DFT results

* BaSbO3 (Fm-3m): DFT-r2SCAN density 6.68 g/cm³, energy above competing phases 70 meV/atom, cohesive energy 4.82 eV/atom
* LaYSiCl (No. 156), face: (0 0 1): a learned potential, on slabs that it relaxed and DFT didn't mean surface energy of the equilibrium shape, from slabs that a learned potential relaxed and DFT didn't 0.69 J/m², share of the equilibrium shape on its main form of face, from slabs that a learned potential relaxed and DFT didn't 31 %, flatness of the equilibrium shape, from slabs that a learned potential relaxed and DFT didn't 1.66, elongation of the equilibrium shape, from slabs that a learned potential relaxed and DFT didn't 1, sphericity of the equilibrium shape, from slabs that a learned potential relaxed and DFT didn't 0.87, share of the equilibrium shape on {001}, from slabs that a learned potential relaxed and DFT didn't 31 %
* Ca3Be4Zn2As6 (No. 15): DFT-HSE06 calculated least direct gap 2.24 eV
* Ba2MnFeO6 (No. 38): r2SCAN+U density 6.13 g/cm³, energy above competing phases 40 meV/atom
* α-quartz SiO2 with 1 extra C, 2 extra O, 1 extra H and 1 missing Si (charge state +1, configuration 667674): PBEsol energy from the start -1.10 eV
* NdScTe3 (No. 15): DFT-r2SCAN (remark: 4f moments left out) net magnetic moment 0.0 μB/atom
* Si: the Si(001) surface with 1 B, 4 P and 1 H added, structure 906b3e: PBEsol energy from the start -2.43 eV
* MoGaAl4 (P6322), no spin: DFT-r2SCAN formation energy -0.2 eV/atom
* (010)-oriented LaIr surface (No. 63): r2SCAN+rVV10 surface energy 1.0 J/m2
* (10-10)-oriented YAuGe surface (No. 186): DFT-PBE surface energy 1.3 J/m2
* TlCu2Se2 (I4/mmm): DFT-PBE net magnetic moment 0.0 μB/atom
* BaCu2Te2 (No. 62): DFT-r2SCAN net magnetic moment 0.0 μB/atom